## P in place of one Si atom 3.5 Å below the Ni-terminated δ-Ni2Si(100) surface, axes b < a < c
RPBE on rescaled rev-vdW-DF2 geometries results
remark: the same calculation in rev-vdW-DF2 missed its lab check on pure metals; the clean slab may be magnetic
substitution energy (P taken from gaseous PH3 minus 3/2 H2, Si returned to solid Si): 0.46 eV